CsYSe3O8 (space group P-1) / r²SCAN / electron density of states mass 3.0 m_e / effective density of conduction states at 300 K 1.3e+20 per cm³ / distance to the next conduction band 0.07 eV / hole mass 4.7 m_e / hole density of states mass 4.6 m_e / effective density of valence states at 300 K 2.5e+20 per cm³
Na₄Ga₃Si₃O₁₂Cl (space group P4̄3n, cubic) / HSE06 / theoretical least direct gap 6.02 eV / theoretical band gap with spin-orbit coupling 6.02 eV